Simulation summary

With HSE06, we obtain for a pair made of an Al dopant on a Hf site and an O-site vacancy in orthorhombic HfO2 (hafnium oxide) (Pca21, #29) (charge 0, spin 1/2, on the O site with 4 Hf at a mean 2.18 Å, about C1 symmetry, nucleus: O with 4 Hf at 2.12 to 2.22 Å, 2.21 Å from the atom with the most spin) (remark: the electron may be partly the host's own) an isotropic ¹⁷O hyperfine coupling a of -14.1 MHz, an axial ¹⁷O hyperfine coupling b (A∥ = a + 2b) of -3.86 MHz, a quadrupole coupling eQVzz/h of ¹⁷O of -1.44 MHz, a field-gradient asymmetry η of 0.33, a net spin on the atom (in its Voronoi cell) of 0.060 electrons and a net s spin on the atom (in its PAW sphere) of 0.002 electrons.
Calculations on a pair made of a Nb dopant on a Zr site and an O self-interstitial in monoclinic zirconia (P21/c, #14) (charge -2, spin 1/2, about C1 symmetry, nucleus: O with 3 Zr at 2.15 to 2.25 Å and 1 Nb at 2.33 Å, 2.33 Å from the atom with the most spin) with DD-PBE0 on HSE06 geometries yield an isotropic ¹⁷O hyperfine coupling a of -1.26 MHz, an axial ¹⁷O hyperfine coupling b (A∥ = a + 2b) of -2.06 MHz, a quadrupole coupling eQVzz/h of ¹⁷O of -0.80 MHz and a net spin on the atom (in its Voronoi cell) of 0.022 electrons.
Calculations on a Rh interstitial defect in alpha-alumina (R-3c, #167) (charge +2, spin 1/2, about Ci symmetry, nucleus: O with 4 Al at 1.88 to 2.08 Å and 1 Rh at 2.16 Å, 2.16 Å from the atom with the most spin, mean of 2 alike) with DD-PBE0 on HSE06 geometries yield an isotropic ¹⁷O hyperfine coupling a of -85.3 MHz, an axial ¹⁷O hyperfine coupling b (A∥ = a + 2b) of -20.7 MHz, a quadrupole coupling eQVzz/h of ¹⁷O of 1.92 MHz and a net spin on the atom (in its Voronoi cell) of 0.117 electrons.
Calculations on a pair made of a Si dopant on a Hf site and an O self-interstitial in HfZrO4 (HZO) (Pc, #7) (polar orthorhombic phase, Hf and Zr in alternate (001) planes, charge -1, spin 1/2, about C1 symmetry, nucleus: O with 1 Si at 1.75 Å, 1 O at 1.98 Å and 2 Zr at 2.14 to 2.29 Å, part of the defect and with the most spin) with PBEsol on HSE06 geometries (remark: this charge is never the stable one) yield an isotropic ¹⁷O hyperfine coupling a of -47.8 MHz, an axial ¹⁷O hyperfine coupling b (A∥ = a + 2b) of -72.7 MHz and a net spin on the atom (in its Voronoi cell) of 0.442 electrons.